a slab of Pca2_1 Hf0.5Zr0.5O2(001) in contact on both sides with the Si face of short-circuited CoSi2(001) electrodes (8 cation planes thick, ordered alloy, fluorite-type CoSi2 strained to fit the film, abrupt single-domain model, polarization counted from cubic fluorite, with 1/2 H added for each outermost cation at its top interface, at the top electrode) was studied in r²SCAN+rVV10 (remark: this method missed its lab check; the electrode is strained by up to 5.1%; includes any change in the interface's bonding), where its electron barrier change ΔΦ_n upon polarization switching (away from the electrode minus toward it) equals 0.41 eV and its effective screening length λ_eff equals 0.034 Å.